First-principles data

| Crystal | Space group | System | Functional | Remark | Result |
|---|---|---|---|---|---|
| Hf2Sn | Cmmm, no. 65 | - | PET-OMat-S (machine-learned potential) | - | shear modulus (Hill average) 38.92 GPa; Young's modulus (Hill average) 104.1 GPa; Poisson's ratio (Hill average) 0.337; longitudinal speed of sound in a polycrystal 3.623 km/s; transverse speed of sound in a polycrystal 1.796 km/s; elastic Debye temperature 214.8 K |
| LuInF4 | C2/c, no. 15 | - | r²SCAN | - | mean distance from the Lu site to its 6 nearest neighbours 2.140 Å |
| BeZnTe2 | P3m1, no. 156 | - | HSE06 | - | calculated band gap 2.6 eV |
| CsLiHfBr4Cl2 | C2 | - | PET-MAD-S 1.6 (machine-learned potential) | - | volume 35 Å³/atom |
| Rb2AuI | R-3m | - | r²SCAN | - | formation energy -1.0 eV/atom |
| MoOBr2I2 | C2/m, no. 12 | +0.75% biaxial strain in the (001) plane | r2SCAN+rVV10 | - | density of states within about 0.2 eV of the Fermi level 0.249 states/eV per atom; energy relative to the unstrained cell 1.238 meV/atom; mean in-plane stress, positive in tension 0.996 GPa |
| AuAlTe2 | I-42d, no. 122 | - | r²SCAN | - | density 6.627 g/cm³; mean distance to the nearest neighbour 2.668 Å; lattice constant a 6.264 Å; lattice constant c 12.24 Å; mean distance from the Al site to its 4 nearest neighbours 2.643 Å |
| TiAl3-type TaPd3 | - | - | GGA-PBEsol | - | density of states within about 0.2 eV of the Fermi level 0.354 states/eV per atom; mean Fermi velocity 5.335 10⁵ m/s |
| GeB | Iba2, no. 45 | - | SG4 | - | density of states within about 0.2 eV of the Fermi level 0.148 states/eV per atom |
| Hg2Zn3S3Se2 | R3m, no. 160 | - | LDA | doubtful: it includes the strain energy of another functional's geometry | formation energy -0.5 eV/atom |
| Cs2AgCl | P4/mmm, no. 123 | - | r²SCAN | without LO-TO splitting | highest zone-center phonon 106 cm-1 |
| Ag2ZnSiS4 | Pc, no. 7 | -1.5% biaxial strain in the (010) plane | r²SCAN | without LO-TO splitting | highest zone-center phonon 521 cm-1 |
| AlZrIn6 | P4/mmm | on the lattice of MgZrIn6 | optB88-vdW | - | density of states within about 0.2 eV of the Fermi level 0.386 states/eV per atom |
| YMn2Zn | R3m, no. 160 | - | GGA-PBEsol | - | magnetic moment 0.0 μB/atom |
| CdSnAsSb | R3m | +4.5% uniaxial strain along [0001], other dimensions held | PET-OMat-S (machine-learned potential) | without LO-TO splitting | highest zone-center phonon 199 cm-1 |
| HfTiSn2C4 | P3m1 | - | GGA-PBEsol | doubtful | static dielectric constant 19 |
| BaPbSe2 | P4/mmm, no. 123 | - | LDA | - | volume 31 Å³/atom |
| Cd6TeSe5 | Cm, no. 8 | - | r²SCAN | - | electron effective mass 0.09 m_e |
| Zn3Sn2Te5 | C2/m | - | GGA-PBEsol | - | formation energy -0.2 eV/atom |
| ZrZnGa2 | P4/mmm, no. 123 | - | r²SCAN | - | formation energy -0.5 eV/atom |
| SnWS4 | P1, no. 1 | - | optB88-vdW | - | density of states within about 0.4 eV of the Fermi level 0.397 states/eV per atom |
| MoTa2W3 | P2/m | - | EAM (force field) | without LO-TO splitting | highest zone-center phonon 239 cm-1 |
| Zr6N2O | P-31m, no. 162 | - | r²SCAN | - | density 6.692 g/cm³; mean distance to the nearest neighbour 2.286 Å; lattice constant a 5.695 Å; lattice constant c 5.223 Å; mean distance from the Zr site to its 3 nearest neighbours 2.293 Å |
| Pb2ZnO2I2 | C2/m | - | r2SCAN+rVV10 | - | density 7.611 g/cm³; mean distance to the nearest neighbour 2.359 Å; lattice constant a 11.80 Å; lattice constant b 4.025 Å; lattice constant c 8.260 Å; β of the conventional cell 121.6 ° |
| ZnInGaHfN4 | Pm, no. 6 | - | PET-OMAD-S (machine-learned potential) | - | volume 13 Å³/atom |
| 2H-BaNiO3 | P63/mmc | - | HISS | - | calculated smallest direct gap 3.812 eV |
| La2PtCuZn4 | Amm2 | - | r²SCAN | - | electron-phonon coupling constant λ 0.509; electrons' mean free path at 300 K 4.338 nm |
| Y2NBi | P4/nmm, no. 129 | -2% biaxial strain in the (110) plane | GGA-PBEsol | - | volume 22 Å³/atom |
| HfTiS4 | P2/m, no. 10 | - | r2SCAN+D3(BJ) | - | formation energy -1.7 eV/atom |
| HfMoB4 | Immm, no. 71 | - | BEEF-vdW | - | formation energy -0.7 eV/atom |
| W2VSi2Ge | Cmmm, no. 65 | on the lattice of Ti2VSi2Ge | r2SCAN+D3(BJ) | - | density of states within about 0.2 eV of the Fermi level 0.616 states/eV per atom |
| Al2HfN2 | C2/m | - | HSE06+D3(BJ) | doubtful: differences from other cells or methods may come from unequal k-meshes, smearings or other settings | highest zone-centre vibration of the computed cell 653.8 cm⁻¹ |